Calculated properties

formula & functional & Eckart tunneling factor at the highest transition state (100 °C) & Eckart tunneling factor at the highest transition state (200 °C) & Eckart tunneling factor at the highest transition state (300 °C) & Eckart tunneling factor at the highest transition state (400 °C) \\
\hline
the gas-phase protolysis MoO2F2 + CH3CH(CH3)OH → MoO2(CH3CH(CH3)O)F + HF & ωB97M-V//ωB97X-D3(BJ) & 1.2 & 1.1 & 1.1 & 1.1 \\
gas-phase ligand exchange TiCpCl3 + AlCl3 → TiCl4 + AlCpCl2 & ωB97M-V//ωB97X-D3(BJ) & 1 & 1 & 1 & 1 \\